HSE06+SOC predicts that the Si0.96875Ge0.03125/Si0.84375Ge0.15625 interface, coherently strained to (001)-oriented Si has a CBM of Si0.84375Ge0.15625 relative to Si0.96875Ge0.03125 of 0.034 eV, a VBM of Si0.96875Ge0.03125 relative to Si0.84375Ge0.15625 of -0.130 eV, a calculated bandgap of Si0.96875Ge0.03125 of 1.097 eV and a calculated bandgap of Si0.84375Ge0.15625 of 1.001 eV.
Measurements on the interface of GaN with Al0.25Ga0.75N find a conduction band offset of 0.36 eV (in size). HSE06+SOC predicts that GaN/Al0.25Ga0.75N on GaN(0001) has a CBM of Al0.25Ga0.75N relative to GaN of 0.278 eV, a calculated bandgap of GaN of 3.223 eV and a calculated bandgap of Al0.25Ga0.75N of 3.683 eV.